| Formula | Space group | Theory | Result |
|---|---|---|---|
| Hf4NiZn | P4/mcc | r²SCAN | unscreened intraband plasma energy 3.25 eV; unscreened plasma energy (minimum over polarisation directions) 3.12 eV; lowest plasmon energy ħω_pl 16.53 eV; LSPR quality factor −ε′/ε″ (λ = 633 nm) 0.39; total solar absorptance of an opaque surface 37 %; T_vis of a 10 nm film 28 % |
| Th6Sb3AsP2 | C2/m | r²SCAN+rVV10 | unscreened intraband plasma energy 2.57 eV; unscreened plasma energy (minimum over polarisation directions) 1.47 eV; lowest plasmon energy ħω_pl 15.64 eV; total solar absorptance of an opaque surface 54 %; T_vis of a 10 nm film 46 %; spectral width of the indefinite-permittivity range 0.18 eV |
| Hf6CuSn2 | P-62m | r²SCAN | unscreened intraband plasma energy 3.51 eV; unscreened plasma energy (minimum over polarisation directions) 1.90 eV; lowest plasmon energy ħω_pl 16.28 eV; total solar absorptance of an opaque surface 46 %; T_vis of a 10 nm film 24 %; spectral width of the indefinite-permittivity range 0.00 eV |
| Zr6C2NSe3 | C2/m | r²SCAN | unscreened intraband plasma energy 3.45 eV; unscreened plasma energy (minimum over polarisation directions) 1.18 eV; lowest plasmon energy ħω_pl 19.55 eV; total solar absorptance of an opaque surface 51 %; T_vis of a 10 nm film 45 %; spectral width of the indefinite-permittivity range 0.07 eV |
| Mg5Ag4 | P63/mcm | r²SCAN | unscreened intraband plasma energy 5.42 eV; unscreened plasma energy (minimum over polarisation directions) 5.34 eV; lowest plasmon energy ħω_pl 8.72 eV; LSPR quality factor −ε′/ε″ (λ = 633 nm) 1.7; total solar absorptance of an opaque surface 18 %; T_vis of a 10 nm film 24 % |
| CsInGe | P4/nmm | r²SCAN | unscreened intraband plasma energy 2.81 eV; unscreened plasma energy (minimum over polarisation directions) 0.45 eV; lowest plasmon energy ħω_pl 8.73 eV; total solar absorptance of an opaque surface 56 %; T_vis of a 10 nm film 25 %; spectral width of the indefinite-permittivity range 0.22 eV |
| LaPd3Zn2 | P6/mmm | r²SCAN | unscreened intraband plasma energy 4.69 eV; unscreened plasma energy (minimum over polarisation directions) 3.59 eV; lowest plasmon energy ħω_pl 8.22 eV; LSPR quality factor −ε′/ε″ (λ = 633 nm) 0.26; total solar absorptance of an opaque surface 37 %; T_vis of a 10 nm film 28 % |
| Y6InAl5 | Immm | r²SCAN | unscreened intraband plasma energy 3.68 eV; unscreened plasma energy (minimum over polarisation directions) 3.58 eV; lowest plasmon energy ħω_pl 13.42 eV; LSPR quality factor −ε′/ε″ (λ = 633 nm) 0.09; total solar absorptance of an opaque surface 41 %; T_vis of a 10 nm film 16 % |
| Ti4PSe5 | C2/m | r²SCAN | unscreened intraband plasma energy 2.32 eV; unscreened plasma energy (minimum over polarisation directions) 1.35 eV; lowest plasmon energy ħω_pl 19.92 eV; total solar absorptance of an opaque surface 54 %; T_vis of a 10 nm film 40 %; spectral width of the indefinite-permittivity range 0.07 eV |
| La2Pd2Al | C2/c | r²SCAN | unscreened intraband plasma energy 2.70 eV; unscreened plasma energy (minimum over polarisation directions) 2.57 eV; lowest plasmon energy ħω_pl 11.68 eV; LSPR quality factor −ε′/ε″ (λ = 633 nm) 0.50; total solar absorptance of an opaque surface 40 %; T_vis of a 10 nm film 32 % |
| Y5TeS4 | C2/m | r²SCAN | unscreened intraband plasma energy 4.18 eV; unscreened plasma energy (minimum over polarisation directions) 3.42 eV; lowest plasmon energy ħω_pl 2.76 eV; optical transparency window width ΔE above the plasmon 0.00 eV; LSPR quality factor −ε′/ε″ (λ = 633 nm) 1.5; total solar absorptance of an opaque surface 34 % |
| Y3CuAl4 | Pmmn | r²SCAN | unscreened intraband plasma energy 2.61 eV; unscreened plasma energy (minimum over polarisation directions) 2.28 eV; lowest plasmon energy ħω_pl 13.46 eV; LSPR quality factor −ε′/ε″ (λ = 633 nm) 0.14; total solar absorptance of an opaque surface 43 %; T_vis of a 10 nm film 27 % |
| Fe3Ni | P4/mmm | r²SCAN | unscreened intraband plasma energy 6.64 eV; unscreened plasma energy (minimum over polarisation directions) 6.51 eV; lowest plasmon energy ħω_pl 15.52 eV; LSPR quality factor −ε′/ε″ (λ = 633 nm) 0.17; total solar absorptance of an opaque surface 35 %; T_vis of a 10 nm film 24 % |
| Y2ZrZn | P4/mmm | r²SCAN | unscreened intraband plasma energy 2.45 eV; unscreened plasma energy (minimum over polarisation directions) 2.03 eV; lowest plasmon energy ħω_pl 13.56 eV; LSPR quality factor −ε′/ε″ (λ = 633 nm) 0.10; total solar absorptance of an opaque surface 41 %; T_vis of a 10 nm film 28 % |
| L21 ErAu2In | - | r²SCAN | unscreened intraband plasma energy 6.61 eV; lowest plasmon energy ħω_pl 12.46 eV; LSPR quality factor −ε′/ε″ (λ = 633 nm) 1.8; total solar absorptance of an opaque surface 26 %; T_vis of a 10 nm film 36 %; ⟨ε_2^inter⟩ (800–2500 nm) 39 |
| IrPtAl2 | P4/mmm | r²SCAN | unscreened intraband plasma energy 6.18 eV; unscreened plasma energy (minimum over polarisation directions) 3.96 eV; lowest plasmon energy ħω_pl 20.89 eV; LSPR quality factor −ε′/ε″ (λ = 633 nm) 0.31; total solar absorptance of an opaque surface 38 %; T_vis of a 10 nm film 40 % |